Computed values

Formula & Space group & Case & Theory & Remark & Result \\
\hline
(110)-oriented C3O2Zr6 surface & C2/m, No. 12 & 14.1 Å slab & LDA & - & D(E) averaged from about 0.2 eV below to about 0.2 eV above EF 0.477 states/eV per atom \\
AgHfZr2 & P4/mmm, No. 123 & - & HSE12s & - & D(E) averaged from about 0.2 eV below to about 0.2 eV above EF 0.673 states/eV per atom \\
(11-20)-oriented N2ScZr surface & R-3m, No. 166 & 8.0 Å slab & r²SCAN & doubtful & D(E) averaged from about 0.2 eV below to about 0.2 eV above EF 0.366 states/eV per atom \\
(11-20)-oriented Co2CuNi surface & P3m1, No. 156 & 4.9 Å slab & GGA-PBEsol & - & D(E) averaged from about 0.2 eV below to about 0.2 eV above EF 1.046 states/eV per atom; spin polarisation in the vicinity of the Fermi level -70.71 %; maximum spin magnetic moment on a single atom 1.924 Bohr magnetons \\
Y2ScAu & Imm2 & (100) surface, 5.4 Å film & r²SCAN & - & D(E) averaged from about 0.2 eV below to about 0.2 eV above EF 1.190 states/eV per atom \\
NiSn4 & P4/nbm & - & GGA-PBEsol & - & D(E) averaged from about 0.2 eV below to about 0.2 eV above EF 0.509 states/eV per atom \\
(11-20)-oriented La2SbSe surface & R-3m, No. 166 & 4.4 Å slab & r2SCAN+SOC & doubtful & D(E) averaged from about 0.2 eV below to about 0.2 eV above EF 0.709 states/eV per atom \\
(001)-oriented F3Ir2O2 surface & C2/c, No. 15 & 5.4 Å slab & GGA-PBEsol & - & D(E) averaged from about 0.2 eV below to about 0.2 eV above EF 0.732 states/eV per atom \\
ZrRhPdAl & I-4m2 & - & AM05 & - & D(E) averaged from about 0.2 eV below to about 0.2 eV above EF 0.464 states/eV per atom; average vF 2.410 10⁵ m/s \\
(110)-oriented AlAu6Pd2 surface & C2/m, No. 12 & 11.6 Å slab & r²SCAN & - & D(E) averaged from about 0.2 eV below to about 0.2 eV above EF 0.335 states/eV per atom \\
(010)-oriented HfNiSi3 surface & Cmmm, No. 65 & 10.1 Å slab & r²SCAN & - & D(E) averaged from about 0.2 eV below to about 0.2 eV above EF 0.447 states/eV per atom \\
(001)-oriented Co4CuSe8 surface & F-43m, No. 216 & 4.9 Å slab & GGA-PBEsol & - & D(E) averaged from about 0.2 eV below to about 0.2 eV above EF 0.809 states/eV per atom \\
Sr2N2F & C2/c & (010) surface, 6.3 Å film & GGA-PBEsol & - & D(E) averaged from about 0.2 eV below to about 0.2 eV above EF 0.555 states/eV per atom \\
(100)-oriented ErMn2Si2 surface & I4/mmm, No. 139 & 3.8 Å slab & r2SCAN+SOC & doubtful & D(E) averaged from about 0.2 eV below to about 0.2 eV above EF 0.762 states/eV per atom \\
(100)-oriented AlTi3 surface & I4/mmm, No. 139 & 5.9 Å slab & GGA-PBEsol & - & D(E) averaged from about 0.2 eV below to about 0.2 eV above EF 1.473 states/eV per atom \\
NiAs-type SeTi & - & - & r2SCAN+SOC & - & D(E) averaged from about 0.2 eV below to about 0.2 eV above EF 0.646 states/eV per atom; average vF 2.460 10⁵ m/s \\
(11-20)-oriented B2W surface & R-3m, No. 166 & 6.0 Å slab & r²SCAN & - & D(E) averaged from about 0.2 eV below to about 0.2 eV above EF 0.357 states/eV per atom \\
(010)-oriented Ir5Pt surface & Cmmm, No. 65 & 17.3 Å slab & HSE & - & D(E) averaged from about 0.2 eV below to about 0.2 eV above EF 0.882 states/eV per atom \\
(10-10)-oriented MoSiTi surface & P-62m, No. 189 & 17.8 Å slab & HSE12s & - & D(E) averaged from about 0.2 eV below to about 0.2 eV above EF 0.527 states/eV per atom \\
TaAu & P4/mmm & (101) surface, 11.8 Å film & r2SCAN+D3(BJ) & - & D(E) averaged from about 0.2 eV below to about 0.2 eV above EF 0.672 states/eV per atom \\
LaIrGe & P213 & (001) surface, 9.7 Å film & GGA-PBEsol & - & D(E) averaged from about 0.2 eV below to about 0.2 eV above EF 0.603 states/eV per atom \\
Ag7Cu2 & P-3m1, No. 164 & - & HISS & - & D(E) averaged from about 0.2 eV below to about 0.2 eV above EF 0.222 states/eV per atom \\
Ti5Co & P63/mmc & (10-10) surface, 14.1 Å film & r²SCAN & - & D(E) averaged from about 0.2 eV below to about 0.2 eV above EF 1.134 states/eV per atom \\
Al2PtYZn & I4mm, No. 107 & - & rev-vdW-DF2 & - & D(E) averaged from about 0.2 eV below to about 0.2 eV above EF 0.504 states/eV per atom \\
(11-20)-oriented GeN2SiV4 surface & P-6m2, No. 187 & 4.4 Å slab & HSE12s & - & D(E) averaged from about 0.2 eV below to about 0.2 eV above EF 0.340 states/eV per atom \\
(10-11)-oriented Al4C6HfZr2 surface & R-3m, No. 166 & 8.6 Å slab & HSEsol & - & D(E) averaged from about 0.2 eV below to about 0.2 eV above EF 0.202 states/eV per atom \\
(101)-oriented CoIrTa4 surface & P4/mcc, No. 124 & 3.9 Å slab & r²SCAN & - & D(E) averaged from about 0.2 eV below to about 0.2 eV above EF 1.117 states/eV per atom \\
As2CoLaNi & I-4m2, No. 119 & - & r²SCAN & - & D(E) averaged from about 0.2 eV below to about 0.2 eV above EF 0.639 states/eV per atom; spin polarisation in the vicinity of the Fermi level -37.79 %; maximum spin magnetic moment on a single atom 1.269 Bohr magnetons \\
(100)-oriented P3Pd2Pt2Sr2 surface & I-4m2, No. 119 & 4.2 Å slab & GGA-PBEsol & - & D(E) averaged from about 0.2 eV below to about 0.2 eV above EF 0.582 states/eV per atom \\
NiZn2Al6 & P-62m & (10-10) surface, 11.9 Å film & MGGAC & - & D(E) averaged from about 0.2 eV below to about 0.2 eV above EF 0.303 states/eV per atom \\
(110)-oriented Fe4Hf5Ta surface & P4/mmm, No. 123 & 8.8 Å slab & optB88-vdW & - & D(E) averaged from about 0.2 eV below to about 0.2 eV above EF 0.974 states/eV per atom \\
(10-10)-oriented Ca6NiSb2 surface & P-62m, No. 189 & 7.1 Å slab & r²SCAN & - & D(E) averaged from about 0.2 eV below to about 0.2 eV above EF 0.550 states/eV per atom \\